DFT results

| Crystal | Space group | System | Method | Remark | Result |
|---|---|---|---|---|---|
| Y3Sc3GaN7 | R3m | - | PET-OMat-S (machine-learned potential) | without LO-TO splitting | top zone-centre optical mode 596 cm⁻¹ |
| Li<sub>2</sub>O<sub>3</sub>Te | #15 | (001) biaxial strain, ε = -1.2% | HSE06@PBE | - | computed direct band gap 4.802 eV |
| Ta5MoN6 | P-31m | - | SevenNet-l3i5 (machine-learned potential) | - | bulk modulus B 350 GPa |
| ThCr2Si2-type As<sub>2</sub>BaNi<sub>2</sub> | - | +1% [001] uniaxial strain | DFT (PBE) | - | volume per atom 20.6 A^3/atom |
| Cu2TlTe2 | I4/mmm | - | DFT (PBEsol) | - | electronic density of states near the Fermi level (within about 0.2 eV) 0.346 states/eV per atom |
| AgCuMn<sub>2</sub>O<sub>4</sub> | #194 | - | PBE+U | - | formation energy per atom -1.46 eV/atom |
| W2RuAl5 | P4/mmm | - | DFT (PBEsol) | - | lattice constant a 3.795 Å; unit-cell parameter c 8.173 Å; crystallographic density D<sub>x</sub> 8.515 g/cc; mean NN distance 2.684 Å; distance from aluminum to the closest atom in its first coordination shell 2.684 Å; maximum first-shell Al–neighbour separation r<sub>max</sub> 2.829 Å |
| In<sub>2</sub>MnO<sub>6</sub>Ti | #187 | -1% [11-20] uniaxial strain | DFT-LDA | - | volume per atom 11.3 A^3/atom |